FeCoSi (P-3m1), under biaxial strain of -1.2% in the (0001) plane by PET-OMat-S (machine-learned potential) -> strain energy E_s 4.447 meV/atom, mean in-plane stress σ_∥ (positive = tensile) -5.692 GPa
CdPb3O4, sheet, +0.8% biaxial strain in its plane by rev-vdW-DF2 -> strain energy E_s 0.569 meV/atom, mean normal membrane stress (tension positive) 0.770 N/m